First-principles data

## N2 Ta1 W1 (Pmm2, #25), (100) plane strained biaxially by +3%, remaining dimensions unchanged
DFT (PBE) results
N(E) within ~0.2 eV of EF: 0.440 states/eV per atom
⟨vF⟩: 4.570 10⁵ m/s
strain energy: 44.58 meV per atom
⟨σ∥⟩ (tension positive): 21.36 GPa